{"formula": "V2GaC", "sg": "P63/mmc", "xc": "r2SCAN", "density ρ [g/cm^3]": 6.48, "energy relative to competing phases [meV/atom]": -58, "cohesive energy [eV atom⁻¹]": 5.54, "electronic DOS g(EF) [per eV per atom]": 0.58, "experiment": "density = 6.39 g/cm³ (theoretical density from lattice parameters)"}
{"formula": "GeSi2P4", "sg": "P-1, No. 2", "xc": "r2SCAN+rVV10", "density ρ [g/cm^3]": 3.57, "energy relative to competing phases [meV/atom]": 60, "cohesive energy [eV atom⁻¹]": 4.07, "electronic DOS g(EF) [per eV per atom]": 0.10}
{"formula": "Fe2VAl", "sg": "Fm-3m", "xc": "r2SCAN", "density ρ [g/cm^3]": 6.96, "energy relative to competing phases [meV/atom]": -43, "cohesive energy [eV atom⁻¹]": 4.66}
{"formula": "CaCu2O3", "sg": "Cmmm, No. 65", "xc": "r2SCAN+U+rVV10", "density ρ [g/cm^3]": 5.09, "energy relative to competing phases [meV/atom]": 50}
{"formula": "Sr3LaScN4", "sg": "P21/c, No. 14", "xc": "r2SCAN", "density ρ [g/cm^3]": 4.80, "energy relative to competing phases [meV/atom]": 42, "cohesive energy [eV atom⁻¹]": 4.77}
{"formula": "beta-gallium oxide", "sg": "C2/m, No. 12", "xc": "r2SCAN", "density ρ [g/cm^3]": 5.93, "energy relative to competing phases [meV/atom]": -335, "cohesive energy [eV atom⁻¹]": 4.93, "experiment": "density = 5.88 g/cm³ (beta), cohesive energy = 4.94 eV per atom (heats of formation)"}
{"formula": "HfCuAg2", "sg": "P4/nmm, No. 129", "xc": "r2SCAN", "density ρ [g/cm^3]": 11.18, "energy relative to competing phases [meV/atom]": 36, "cohesive energy [eV atom⁻¹]": 4.06, "electronic DOS g(EF) [per eV per atom]": 0.30}
{"formula": "NiCu6Sn", "sg": "Pmmn, No. 59", "xc": "r2SCAN", "density ρ [g/cm^3]": 9.08, "energy relative to competing phases [meV/atom]": 15, "cohesive energy [eV atom⁻¹]": 3.95, "electronic DOS g(EF) [per eV per atom]": 0.33}
{"formula": "Mn2Al", "sg": "Fd-3m, No. 227", "xc": "PBEsol", "density ρ [g/cm^3]": 6.45, "energy relative to competing phases [meV/atom]": 187, "electronic DOS g(EF) [per eV per atom]": 1.01}
{"formula": "LiGaTe2", "sg": "P41212", "xc": "r2SCAN", "density ρ [g/cm^3]": 4.39, "energy relative to competing phases [meV/atom]": 48, "cohesive energy [eV atom⁻¹]": 2.94}
{"formula": "Ra2Ba3Pb2Te4", "sg": "R-3m, No. 166", "xc": "optB86b-vdW", "density ρ [g/cm^3]": 6.36, "energy relative to competing phases [meV/atom]": 29, "electronic DOS g(EF) [per eV per atom]": 0.07}
{"formula": "K4MgTi4Te9", "sg": "P3m1, No. 156", "xc": "r2SCAN", "density ρ [g/cm^3]": 4.47, "energy relative to competing phases [meV/atom]": 37, "cohesive energy [eV atom⁻¹]": 3.48}
{"formula": "TaGa2Ge2", "sg": "I4/mmm, No. 139", "xc": "r2SCAN", "density ρ [g/cm^3]": 8.35, "energy relative to competing phases [meV/atom]": 252, "cohesive energy [eV atom⁻¹]": 4.19, "electronic DOS g(EF) [per eV per atom]": 0.33}
{"formula": "Ni5Zn", "sg": "Pmmn, No. 59", "xc": "r2SCAN", "density ρ [g/cm^3]": 9.14, "energy relative to competing phases [meV/atom]": 44, "cohesive energy [eV atom⁻¹]": 4.16, "electronic DOS g(EF) [per eV per atom]": 1.04}
{"formula": "Mn4Fe2GaGe", "sg": "Amm2, No. 38", "xc": "r2SCAN", "density ρ [g/cm^3]": 7.57, "energy relative to competing phases [meV/atom]": 45, "cohesive energy [eV atom⁻¹]": 3.73, "electronic DOS g(EF) [per eV per atom]": 0.63}
{"formula": "Au2IrWSe6", "sg": "P21, No. 4", "xc": "r2SCAN+rVV10", "density ρ [g/cm^3]": 8.99, "energy relative to competing phases [meV/atom]": 131, "cohesive energy [eV atom⁻¹]": 4.21}
{"formula": "GaTiSbO6", "sg": "P-31m", "xc": "r2SCAN+rVV10", "density ρ [g/cm^3]": 6.02, "energy relative to competing phases [meV/atom]": 78, "cohesive energy [eV atom⁻¹]": 5.39}
{"formula": "Mg4Ti3VN8", "sg": "R-3m", "xc": "PBEsol", "density ρ [g/cm^3]": 4.41, "energy relative to competing phases [meV/atom]": 16, "electronic DOS g(EF) [per eV per atom]": 0.21}
{"formula": "NiCoTe3", "sg": "R-3, No. 148", "xc": "r2SCAN+rVV10", "density ρ [g/cm^3]": 8.03, "energy relative to competing phases [meV/atom]": 31, "cohesive energy [eV atom⁻¹]": 3.66, "electronic DOS g(EF) [per eV per atom]": 0.39}
{"formula": "HfMo2Mn", "sg": "Fm-3m, No. 225", "xc": "r2SCAN", "density ρ [g/cm^3]": 10.98, "energy relative to competing phases [meV/atom]": 334, "cohesive energy [eV atom⁻¹]": 5.01, "electronic DOS g(EF) [per eV per atom]": 0.77}
{"formula": "Ba3Mo2As4", "sg": "C2/c, No. 15", "xc": "r2SCAN", "density ρ [g/cm^3]": 5.54, "energy relative to competing phases [meV/atom]": 174, "cohesive energy [eV atom⁻¹]": 4.01}
{"formula": "GaAl2BN4", "sg": "Pc, No. 7", "xc": "r2SCAN", "density ρ [g/cm^3]": 3.91, "energy relative to competing phases [meV/atom]": 79, "cohesive energy [eV atom⁻¹]": 5.67, "electronic DOS g(EF) [per eV per atom]": 0.03}
{"formula": "Ba2GaO3", "sg": "P21, No. 4", "xc": "r2SCAN", "density ρ [g/cm^3]": 5.42, "cohesive energy [eV atom⁻¹]": 5.07}
{"formula": "La8Fe4Ti4P3N12S", "sg": "P4mm, No. 99", "xc": "r2SCAN", "density ρ [g/cm^3]": 6.10, "cohesive energy [eV atom⁻¹]": 5.89, "electronic DOS g(EF) [per eV per atom]": 0.106}
{"formula": "ZrFeAl4", "sg": "P4/mmm, No. 123", "xc": "r2SCAN", "density ρ [g/cm^3]": 4.50, "energy relative to competing phases [meV/atom]": 59, "cohesive energy [eV atom⁻¹]": 4.52, "electronic DOS g(EF) [per eV per atom]": 0.33}
{"formula": "BiIn2Se5", "sg": "C2/m, No. 12", "case": "spin polarisation off", "xc": "r2SCAN+rVV10", "density ρ [g/cm^3]": 6.50, "cohesive energy [eV atom⁻¹]": 3.20}
{"formula": "CuCoO(AsO4)", "sg": "P-1, No. 2", "xc": "r2SCAN+U+rVV10", "density ρ [g/cm^3]": 5.47, "energy relative to competing phases [meV/atom]": 41, "electronic DOS g(EF) [per eV per atom]": 0.23}
{"formula": "MnAlF7", "sg": "P21/c, No. 14", "xc": "r2SCAN+U", "density ρ [g/cm^3]": 3.47, "energy relative to competing phases [meV/atom]": 12}
{"formula": "Ni7Fe10O24", "sg": "C2/m, No. 12", "xc": "r2SCAN", "density ρ [g/cm^3]": 5.37, "energy relative to competing phases [meV/atom]": 22, "cohesive energy [eV atom⁻¹]": 5.06, "electronic DOS g(EF) [per eV per atom]": 0.24}
{"formula": "Na2CoRh4B4", "sg": "Fmmm", "xc": "r2SCAN", "density ρ [g/cm^3]": 6.63, "cohesive energy [eV atom⁻¹]": 5.11, "electronic DOS g(EF) [per eV per atom]": 0.445}
{"formula": "Cu2SeO6", "sg": "P-1, No. 2", "xc": "r2SCAN+U", "density ρ [g/cm^3]": 4.68, "energy relative to competing phases [meV/atom]": 35}
{"formula": "Rb2W2O3(O2)4·3H2O", "sg": "P-1, No. 2", "xc": "r2SCAN", "density ρ [g/cm^3]": 4.34, "energy relative to competing phases [meV/atom]": 133, "cohesive energy [eV atom⁻¹]": 4.33}